Simulation summary

r²SCAN+rVV10 gives the reaction O-Hf(NEtMe)3* + AcOH → O-Hf(NEtMe)2(OAc)* + HNEtMe (co-reactant's ligand exchange; following O-H* + Hf(NEtMe)4 → O-Hf(NEtMe)3* + HNEtMe; the grafted Hf is bonded to one O and one OH of the surface) on α-cristobalite SiO2(101) surface with a single-silanol density of 4.9 nm⁻² (1.63 nm² slab cell) (remark: the saddle may be that of another motion) a d(Hf–O) at the TS (bond formed) of 3.37 Å and a lower bound on ν‡ (imaginary mode, absolute value) of 42 cm^-1. r²SCAN molecular dynamics predicts that the recoil ejection of Hf from the surface of adsorbate-free monoclinic HfO2(001) surface after reconstruction (PKA: Hf, 5 Hf-O bonds to the surface, depth 0.92 Å below the highest atom, polar angle 50° from the outward normal, random unblocked azimuth, 1.06 nm² cell, 0 K) (remark: not checked against measurements; may be off, as the trajectory didn't conserve energy well; it passes close to another atom; a weaker kick sends it skimming sideways, and might free it in the end; from the kinematics of one elastic head-on hit from behind, so not a sputtering threshold) has an incident He ion energy E_i at which T_max reaches the recoil threshold of 472 eV, an incident Ne ion energy E_i at which T_max reaches the recoil threshold of 111 eV, an incident Ar ion energy E_i at which T_max reaches the recoil threshold of 67.7 eV, an incident Kr ion energy E_i at which T_max reaches the recoil threshold of 46.5 eV, an incident Xe ion energy E_i at which T_max reaches the recoil threshold of 41.4 eV and an electron energy E_e required to produce the threshold recoil in a head-on elastic collision of 1390 keV.